Calculations on Ra2BaBr6 (P-62m) with r2SCAN+rVV10 yield a volume per atom of 35 Å^3/atom.